Simulation summary

| Compound | Symmetry | System | Method | Result |
|---|---|---|---|---|
| PdScMg₂ | Cmcm, no. 63 | Ta-for-Sc substitution (Ta_Sc), 1/6 substitution | MS-PBEl | density of states within about 0.4 eV of the Fermi energy 0.660 states/eV per atom |
| Nb₂ZrP | Cmcm, no. 63 | Hf-for-Nb substitution (Hf_Nb), 1/12 substitution | DFT-HSE06 | density of states within about 0.4 eV of the Fermi energy 0.383 states/eV per atom |
| Al₃Ag₅ | C2/m, no. 12 | neutral Ag vacancy defect (Vac_Ag) (site 2 of 3), 24 atoms/cell | r2SCAN+SOC | density of states within about 0.4 eV of the Fermi energy 0.249 states/eV per atom |
| AlWNbC | P3̄m1, no. 164 | - | r2SCAN-L | density of states within about 0.4 eV of the Fermi energy 0.425 states/eV per atom |
| Nb₃B₂ | P4/mbm, no. 127 | Lu-for-Nb substitution (Lu_Nb) (6-fold site), doped with 16.7% lutetium | DFT-PBEsol | density of states within about 0.4 eV of the Fermi energy 0.484 states/eV per atom |
| IrTi₂WO₈ | Cmm2, no. 35 | F-for-O substitution (F_O) (site 2 of 4), doped with 6.25% fluorine | DFT-PBEsol | density of states within about 0.4 eV of the Fermi energy 0.295 states/eV per atom |
| Pt₄Rh | I4/m, no. 87 | - | DFT-PBEsol | density of states within about 0.4 eV of the Fermi energy 1.572 states/eV per atom |
| AlFe₂Mn | F4̄3m, no. 216 | neutral Fe vacancy defect (Vac_Fe) (next to 4 Al and 4 Fe), 32 atoms/cell | DFT-HSE06 | density of states within about 0.4 eV of the Fermi energy 0.335 states/eV per atom; spin polarisation in the vicinity of the Fermi level -5.58 %; total spin moment per cell 20.92 μB; largest single-site spin moment (m_max) 3.845 μB |
| Cd2SnGeAs4 | I-42m | neutral Cd-on-Sn antisite, 32-atom cell | DFT-PBEsol | density of states within about 0.4 eV of the Fermi energy 0.298 states/eV per atom |
| α′-InAg₃ | Pm3̄m, no. 221 | Ti-for-In substitution (Ti_In), 1/8 substitution | DFT (LDA) | density of states within about 0.4 eV of the Fermi energy 0.366 states/eV per atom |
| ZnPt₂Sc | I4/mmm, no. 139 | neutral Sc vacancy defect (Vac_Sc), 32 atoms/cell | DFT-r2SCAN | density of states within about 0.4 eV of the Fermi energy 0.290 states/eV per atom |
| Sc2AgSi2 | P4/mbm | - | DFT-PBEsol | density of states within about 0.4 eV of the Fermi energy 0.492 states/eV per atom |